Relaxed structures from a DFT study of perovskite SrHfO3 with 1 Zn for Sr in 8 formula units; stress-free

They can include metastable forms, forms that only their symmetry keeps from distorting, and reference structures, such as a clean host or a free molecule. Many lattices were held, and may come from another functional. Learned potentials proposed many of the starting structures, and made any amorphous part.

A crystal, started in the perovskite structure (Hf8Sr7ZnO24), loosely relaxed in PBEsol with the lattice free:
{"group": "Pm", "cell": {"a": 8.103, "b": 8.116, "c": 8.121, "beta": 91.03}, "sites": [["Hf", "2c", 0.2387, 0.2475, 0.2511], ["Hf", "2c", 0.2525, 0.2546, 0.7501], ["Hf", "2c", 0.7476, 0.2472, 0.2541], ["Hf", "2c", 0.7532, 0.2493, 0.7604], ["O", "1a", 0.2126, 0, 0.7102], ["O", "1a", 0.2757, 0, 0.2944], ["O", "1a", 0.7115, 0, 0.2292], ["O", "1a", 0.8351, 0, 0.805], ["O", "1b", 0.2104, 0.5, 0.213], ["O", "1b", 0.2846, 0.5, 0.8115], ["O", "1b", 0.7071, 0.5, 0.7301], ["O", "1b", 0.7535, 0.5, 0.3054], ["O", "2c", 0.0013, 0.298, 0.7238], ["O", "2c", 0.1937, 0.1905, 0.0007], ["O", "2c", 0.2832, 0.2906, 0.505], ["O", "2c", 0.4902, 0.2757, 0.2184], ["O", "2c", 0.5006, 0.2028, 0.7922], ["O", "2c", 0.7134, 0.2083, 0.5126], ["O", "2c", 0.7728, 0.2994, 0.0097], ["O", "2c", 0.9939, 0.2349, 0.3085], ["Sr", "1a", 0.4787, 0, 0.0253], ["Sr", "1a", 0.4872, 0, 0.5148], ["Sr", "1a", 0.9791, 0, 0.505], ["Sr", "1b", 0.0059, 0.5, 0.9818], ["Sr", "1b", 0.006, 0.5, 0.4883], ["Sr", "1b", 0.5113, 0.5, 0.4865], ["Sr", "1b", 0.5244, 0.5, 0.0055], ["Zn", "1a", 0.0502, 0, 0.9241]]}

A crystal, started in the perovskite structure (Hf8Sr7ZnO24), relaxed in r2SCAN+rVV10 with the lattice free:
{"group": "Pm", "cell": {"a": 8.11, "b": 8.124, "c": 8.121, "beta": 90.86}, "sites": [["Hf", "2c", 0.2468, 0.2492, 0.2396], ["Hf", "2c", 0.2521, 0.2472, 0.7459], ["Hf", "2c", 0.7481, 0.2541, 0.2495], ["Hf", "2c", 0.7609, 0.2474, 0.749], ["O", "1a", 0.1671, 0, 0.1939], ["O", "1a", 0.2834, 0, 0.7711], ["O", "1a", 0.7283, 0, 0.7045], ["O", "1a", 0.7878, 0, 0.2881], ["O", "1b", 0.2482, 0.5, 0.6967], ["O", "1b", 0.2913, 0.5, 0.2702], ["O", "1b", 0.7162, 0.5, 0.1904], ["O", "1b", 0.7834, 0.5, 0.7885], ["O", "2c", 0.0058, 0.2381, 0.6939], ["O", "2c", 0.228, 0.2982, 0.9907], ["O", "2c", 0.2853, 0.2089, 0.4877], ["O", "2c", 0.4997, 0.2041, 0.2089], ["O", "2c", 0.5092, 0.2715, 0.781], ["O", "2c", 0.718, 0.2895, 0.495], ["O", "2c", 0.8064, 0.1908, 0.9991], ["O", "2c", 0.9989, 0.2964, 0.2757], ["Sr", "1a", 0.0191, 0, 0.4968], ["Sr", "1a", 0.5129, 0, 0.4862], ["Sr", "1a", 0.5181, 0, 0.9757], ["Sr", "1b", 0.4778, 0.5, 0.9932], ["Sr", "1b", 0.4899, 0.5, 0.5115], ["Sr", "1b", 0.9946, 0.5, 0.0154], ["Sr", "1b", 0.9956, 0.5, 0.5099], ["Zn", "1a", 0.9519, 0, 0.0731]]}

A crystal, started in the perovskite structure (Hf8Sr7ZnO24), relaxed in LDA with the lattice free:
{"group": "Pm", "cell": {"a": 8.035, "b": 8.048, "c": 8.051, "beta": 91.05}, "sites": [["Hf", "2c", 0.2386, 0.2476, 0.2507], ["Hf", "2c", 0.2527, 0.2547, 0.75], ["Hf", "2c", 0.7478, 0.2472, 0.2541], ["Hf", "2c", 0.7531, 0.249, 0.7603], ["O", "1a", 0.2123, 0, 0.7096], ["O", "1a", 0.2779, 0, 0.294], ["O", "1a", 0.7094, 0, 0.2284], ["O", "1a", 0.8369, 0, 0.8053], ["O", "1b", 0.2081, 0.5, 0.2128], ["O", "1b", 0.2848, 0.5, 0.8131], ["O", "1b", 0.7058, 0.5, 0.7296], ["O", "1b", 0.7548, 0.5, 0.3067], ["O", "2c", 0.0013, 0.2988, 0.7226], ["O", "2c", 0.1921, 0.1896, 0.0005], ["O", "2c", 0.2845, 0.2912, 0.5047], ["O", "2c", 0.4903, 0.2777, 0.2173], ["O", "2c", 0.5007, 0.2016, 0.7937], ["O", "2c", 0.712, 0.2073, 0.5124], ["O", "2c", 0.774, 0.3008, 0.0096], ["O", "2c", 0.994, 0.2337, 0.3108], ["Sr", "1a", 0.4772, 0, 0.0263], ["Sr", "1a", 0.4862, 0, 0.5162], ["Sr", "1a", 0.978, 0, 0.5063], ["Sr", "1b", 0.0065, 0.5, 0.9802], ["Sr", "1b", 0.0077, 0.5, 0.4874], ["Sr", "1b", 0.5119, 0.5, 0.4851], ["Sr", "1b", 0.5255, 0.5, 0.0045], ["Zn", "1a", 0.0505, 0, 0.9238]]}
